DFT results

| Formula | Symmetry | Case | Method | Remark | Result |
|---|---|---|---|---|---|
| orthorhombic Rh5 Ti1 | Cmmm, no. 65 | - | HISS | - | mean density of states in a window of roughly ±0.2 eV centred on E_F 0.572 states/eV per atom |
| Sc2PtCuAl4 | Amm2 | - | PBEsol | - | mean density of states in a window of roughly ±0.2 eV centred on E_F 0.301 states/eV per atom; G_H 68.97 GPa; isotropic Young's modulus in the Voigt–Reuss–Hill (VRH) scheme 172.4 GPa; Poisson's ratio (Voigt–Reuss–Hill average) 0.250; aggregate compressional wave velocity V_P 6.012 km/s; speed of sound (shear waves, polycrystal) 3.470 km/s |
| tetragonal Al1 In1 Sc1 Y1 | P4mm, no. 99 | - | PBEsol | - | mean density of states in a window of roughly ±0.2 eV centred on E_F 0.499 states/eV per atom; mean Fermi speed 3.349 10⁵ m/s; G_H 31.57 GPa; isotropic Young's modulus in the Voigt–Reuss–Hill (VRH) scheme 82.54 GPa; elastic stiffness c11 83.79 GPa; elastic stiffness c12 64.23 GPa |
| beta-WB | - | ε_[001] = +1%, uniaxial | PBEsol | - | mean density of states in a window of roughly ±0.2 eV centred on E_F 0.390 states/eV per atom; mean Fermi speed 6.719 10⁵ m/s; strain-induced change in total energy 1.310 meV/atom; uniaxial stress (tension positive) 4.093 GPa |
| trigonal Ta1 Ti2 W3 | P3m1, no. 156 | - | r²SCAN+D3(BJ)+SOC | - | mean density of states in a window of roughly ±0.2 eV centred on E_F 0.965 states/eV per atom |
| PdAu2In | P4/mmm | - | r²SCAN-L | - | mean density of states in a window of roughly ±0.2 eV centred on E_F 0.418 states/eV per atom; mean Fermi speed 7.231 10⁵ m/s |
| rhombohedral B1 Nb2 | R-3m, no. 166 | in the Zr2B lattice | r2SCAN | - | mean density of states in a window of roughly ±0.2 eV centred on E_F 1.116 states/eV per atom |
| cubic Bi3 Ga1 O1 | Pm-3m, no. 221 | - | PBEsol+SOC | - | mean density of states in a window of roughly ±0.2 eV centred on E_F 0.432 states/eV per atom |
| L12 VIr3 | - | - | SCAN | - | mean density of states in a window of roughly ±0.2 eV centred on E_F 0.465 states/eV per atom; mean Fermi speed 5.394 10⁵ m/s |
| BaAgZn2Ga | Imm2 | at 2 GPa | vdW-DF2 | - | mean density of states in a window of roughly ±0.2 eV centred on E_F 0.556 states/eV per atom |
| monoclinic Pd1 Sn3 Y2 | Cm, no. 8 | in the Ca2PdSn3 lattice | vdW-DF3-opt1 | doubtful: a control may not isolate what it is meant to, or may not be quite as described | mean density of states in a window of roughly ±0.2 eV centred on E_F 0.508 states/eV per atom |
| tetragonal Ag2 Pb1 Te4 Zn1 | I-42m, no. 121 | - | r²SCAN+SOC | - | mean density of states in a window of roughly ±0.2 eV centred on E_F 0.258 states/eV per atom |